| Formula | Symmetry | Case | Functional | Remark | Result |
|---|---|---|---|---|---|
| AgPd2Sr5 | Fmmm, No. 69 | - | r2SCAN+SOC | - | density of states within about 0.4 eV of the Fermi level 0.583 states/eV per atom |
| In3Se2S2 | R3m, No. 160 | neutral In vacancy defect (site 2 of 4), 28-atom supercell, elemental reference states | HSE06 hybrid DFT | doubtful: it includes the strain energy of another functional's geometry | formation energy -0.06 eV |
| Y3FeAl3Sn2 | P-62m | neutral Y-on-Al antisite, 27-atom cell, from the pure elements | r2SCAN meta-GGA | - | formation energy 1.16 eV |
| (10-10) anti-NiAs-type RhB surface | - | 5.8 Å thick film | DFT-LDA | - | density of states within about 0.2 eV of the Fermi level 0.236 states/eV per atom |
| LiNbO3-type ZnGeO3 | R3c, No. 161 | Fe substitutional on Zn, on 1 of 8 sublattice sites | HSE06 hybrid DFT | doubtful | calculated widest gap near the Fermi level 1.593 eV |
| ReWS4 | P-1, No. 2 | two-dimensional crystal, 1-layer-thick film | r2SCAN meta-GGA | - | calculated band gap 0.16 eV |
| ZrI2Cl | Amm2, No. 38 | neutral antisite I on the Cl sublattice, 32-atom supercell, elemental reference states | PET-MAD-S 1.6+D3(BJ) (machine-learned potential) | - | formation energy 0.84 eV |
| (100) ZnLiKTe2 surface | C2/m, No. 12 | 18.0 Å thick film | DFT (PBEsol) | - | mean distance to the nearest neighbour 2.808 Å; distance between the film's outermost nuclei 16.39 Å; shortest distance between two atoms 2.565 Å |
| VZn2O4 | Imma, No. 74 | Li substitutional on Zn (4-fold site), on 1 of 8 sublattice sites | r2SCAN+D3(BJ)-ATM | - | net spin moment of the cell 3 μB; largest spin moment on one atom 0.748 μB |
| Ba2PdGe | R3m | (11-20) surface, 4.5 Å film | HSE06 hybrid DFT | doubtful: it includes the strain energy of another functional's geometry | surface energy 0.54 J/m² |
| CoFeTaTi | F-43m, No. 216 | neutral antisite Ta on the Fe sublattice, 32-atom simulation cell | r2SCAN+rVV10 | - | density of states within about 0.4 eV of the Fermi level 0.619 states/eV per atom; spin polarisation near the Fermi level 55.26 %; largest spin moment on one atom 1.399 μB |
| (001) AlMo3V3 surface | P-1, No. 2 | 11.4 Å thick film | DFT (PBEsol) | - | density of states within about 0.2 eV of the Fermi level 0.954 states/eV per atom |
| BiSrCsBr6 | P312, No. 149 | - | PET-OMAD-S+D3(BJ) (machine-learned potential) | doubtful: it relaxed to a cell whose proportions differ from the given one's by over 8% | elastic constant C44 4.26 GPa; Poisson's ratio (Hill average) 0.401; longitudinal speed of sound in a polycrystal 2.027 km/s; transverse speed of sound in a polycrystal 0.824 km/s; elastic Debye temperature 81.75 K |
| Ba4NaB3N6 | Im-3m, No. 229 | neutral antisite Na on the Ba sublattice, 28-atom supercell, elemental reference states | SevenNet-l3i5 (machine-learned potential) | - | formation energy 2.12 eV |
| (10-11) AlTa6Ti8 surface | R-3, No. 148 | 11.8 Å thick film | r2SCAN meta-GGA | - | mean distance to the nearest neighbour 2.708 Å; distance between the film's outermost nuclei 10.82 Å; shortest distance between two atoms 2.624 Å |
| CuZrGe2 | P4/nmm, No. 129 | Pd substitutional on Cu, on 1 of 8 sublattice sites | DFT (PBEsol) | - | substitution energy -0.36 eV |